Simulation summary

[ωB97M-V//ωB97X-D3(BJ)] gas-phase dissociation SiCl2(OMe)⁻ → SiCl(OMe)⁻ + Cl (remark: not checked against measurements): fragmentation energy at 0 K = 4.92 eV
[ωB97M-V//ωB97X-D3(BJ)] gas-phase dissociation SnH(OMe)2⁺ → SnH(OMe)⁺ + OCH3 (remark: not checked against measurements): fragmentation energy at 0 K = 2.94 eV
[ωB97M-V//ωB97X-D3(BJ)] gas-phase dissociation GaH2(NEtMe)⁺ → GaH(NEtMe) + H⁺ (remark: not checked against measurements): fragmentation energy at 0 K = 9.16 eV
[ωB97M-V//ωB97X-D3(BJ)] the gas-phase dissociation C4F10⁻ (much stretched) → n-C4F9 + F⁻, parent molecule: decafluorobutane (remark: not checked against measurements): fragmentation energy at 0 K = 2.01 eV
[ωB97M-V//ωB97X-D3(BJ)] the gas-phase dissociation InMe(NiPr2)⁻ → In(NiPr2) + CH3⁻ (remark: not checked against measurements): fragmentation energy at 0 K = 2.31 eV
[ωB97M-V//ωB97X-D3(BJ)] gas-phase dissociation WOCl4(PMe3)⁻ → WOCl3(PMe3)⁻ + Cl (remark: not checked against measurements; far from the other functionals): fragmentation energy at 0 K = 3.63 eV
[ωB97M-V//ωB97X-D3(BJ)] gas-phase dissociation GaMe3(NHMe2)⁺ → GaMe3 + HNMe2⁺ (remark: not checked against measurements): fragmentation energy at 0 K = 1.36 eV
[ωB97M-V//ωB97X-D3(BJ)] loss of Br⁻ from gaseous CFBr2⁻ to give CFBr (remark: not checked against measurements): fragmentation energy at 0 K = 0.91 eV